At the r2SCAN level, a (10-10)-oriented surface of trigonal Cu2 Rh1 Sc3 in P-3m1 (d_slab = 3.9 Å) shows a mean distance to the closest neighbouring atom of 2.556 Å, a separation of the film's two opposite outermost atomic planes of 2.962 Å and a minimum atomic pair distance r_min of 2.418 Å.